GGA-PBE predicts that the neutral V_Ni defect in PtNiSi (I-4m2, no. 119) (24-atom cell, from the pure elements) has an E_form of 1.13 eV.
r²SCAN predicts that the neutral Nᵢ defect in Hf₃Ge₂ (P4/mbm, no. 127) (30-atom cell, Hf-rich) (remark: doubtful) has an E_form of -2.63 eV.
GGA-PBEsol predicts that the neutral V_Si defect (next to 4 Si) in ordered Ge₀.₂₅Si₀.₇₅ (P2/m, no. 10) (32-atom cell, Ge-rich) (remark: doubtful: it includes the strain energy of another functional's geometry) has an E_form of 3.59 eV.
r²SCAN gives the neutral V_La defect in LaYAl₂O₆ (R32, no. 155) (40-atom cell, from the pure elements) (remark: doubtful: it includes the strain energy of another functional's geometry) an E_form of 13.97 eV.
RPBE predicts that the neutral V_O defect in AgAuO (Cmme, no. 67) (24-atom cell, from the pure elements) (remark: doubtful: it includes the strain energy of another functional's geometry) has an E_form of -0.68 eV.
r²SCAN predicts that a neutral Te vacancy (site 5 of 9) in a sheet of Bi5SbTe9 (30-atom cell, from the pure elements) has an E_form of 1.60 eV.
PBEsol+D3 predicts that the neutral Oᵢ defect in ZnSiN₂ (zinc silicon nitride) (R3m, no. 160) (28-atom cell, from the pure elements) (remark: doubtful: it includes the strain energy of another functional's geometry) has an E_form of 0.00 eV.
GGA-PBEsol gives the neutral V_B defect in w-boron nitride (P6₃mc, no. 186) (36-atom cell, N-rich) an E_form of 5.45 eV.
GGA-PBEsol gives the neutral V_P defect in AlP (aluminum phosphide) (I-4m2, no. 119) (under -2% of biaxial strain in the (001) plane, 32-atom cell, Al-rich) an E_form of 2.56 eV.
GGA-PBE gives the neutral Pbᵢ defect in PbCdTe₂ (R-3m, no. 166) (28-atom cell, from the pure elements) an E_form of 1.29 eV.
rev-vdW-DF2 predicts that a neutral Nb vacancy in Ta3NbN4 (Cmm2) (32-atom cell, from the pure elements) (remark: doubtful: it includes the strain energy of another functional's geometry) has an E_form of 3.78 eV.
MACE-MPA-0 (machine-learned potential) predicts that the neutral In_P defect (site 1 of 3) in In₄GaP₃As₂ (Cm, no. 8) (30-atom cell, from the pure elements) has an E_form of 1.05 eV.
GGA-PBEsol gives the neutral V_As defect in AlAs (aluminum arsenide) (I-4m2, no. 119) (under -1% of biaxial strain in the (001) plane, 32-atom cell, Al-rich) an E_form of 2.85 eV.
GGA-PBEsol gives the neutral Liᵢ defect in Ba₂LaTaO₆ (R-3, no. 148) (30-atom cell, from the pure elements) an E_form of 1.66 eV.
r2SCAN+D3(BJ) predicts that the neutral V_Sn defect in ordered Sn₀.₅Si₀.₅O₂ (Cmmm, no. 65) (24-atom cell, from the pure elements) (remark: doubtful: it includes the strain energy of another functional's geometry) has an E_form of 10.35 eV.
PET-OMat-S (machine-learned potential) predicts that a neutral Sr vacancy in SrGe2 (P-3m1) (27-atom cell, Sr-rich) has an E_form of 2.36 eV.